Simulation summary

Q: What does r2SCAN give for CaNiRhSi2 in I-4m2?
A: The width of hyperbolic range is 0.00 eV and the mean interband ε2 from 800 to 2500 nm is 35.

Task: estimate the r2SCAN result for Ti6Ga2As in P-62m.
Answer: width of hyperbolic range 0.00 eV and mean interband ε2 from 800 to 2500 nm 34

Task: estimate the r2SCAN result for CoNiCu in P3m1.
Answer: width of hyperbolic range 0.00 eV and mean interband ε2 from 800 to 2500 nm 61

Task: estimate the r2SCAN result for Ba2Cu3Ge5 in Ibam.
Answer: width of hyperbolic range 0.00 eV and mean interband ε2 from 800 to 2500 nm 34

Task: estimate the r2SCAN result for TiPd6Cu in P4/mmm.
Answer: width of hyperbolic range 0.00 eV and mean interband ε2 from 800 to 2500 nm 43

Task: estimate the r2SCAN result for Hf4ZrZn in P4/mmm.
Answer: width of hyperbolic range 0.00 eV and mean interband ε2 from 800 to 2500 nm 38

Q: What does r2SCAN+rVV10 give for CaAg2Bi2 in Cmcm?
A: The width of hyperbolic range is 0.00 eV and the mean interband ε2 from 800 to 2500 nm is 37.

Q: What does r2SCAN give for HfVCo in Imma?
A: The width of hyperbolic range is 0.00 eV and the mean interband ε2 from 800 to 2500 nm is 46.

Q: What does r2SCAN+rVV10 give for AgS4 in C2/m?
A: The width of hyperbolic range is 0.59 eV and the mean interband ε2 from 800 to 2500 nm is 6.9.

Task: estimate the r2SCAN result for MgCu3Zn3 in P63/m.
Answer: width of hyperbolic range 0.00 eV and mean interband ε2 from 800 to 2500 nm 38

Task: estimate the r2SCAN result for La3Ag2Zn in P4/mmm.
Answer: width of hyperbolic range 0.00 eV and mean interband ε2 from 800 to 2500 nm 35

Task: estimate the r2SCAN result for ScZn2 in P-62m.
Answer: width of hyperbolic range 0.00 eV and mean interband ε2 from 800 to 2500 nm 34

Task: estimate the r2SCAN result for La3In2Ge in P-3m1.
Answer: width of hyperbolic range 0.00 eV and mean interband ε2 from 800 to 2500 nm 40

Task: estimate the r2SCAN result for La2MnZnN in P4/mmm.
Answer: width of hyperbolic range 0.00 eV and mean interband ε2 from 800 to 2500 nm 41

Q: What does r2SCAN give for TlCu2Te2 in I4/mmm?
A: The width of hyperbolic range is 0.19 eV and the mean interband ε2 from 800 to 2500 nm is 11.

Q: What does r2SCAN give for Mg3ZnBi in P21/m?
A: The width of hyperbolic range is 0.00 eV and the mean interband ε2 from 800 to 2500 nm is 35.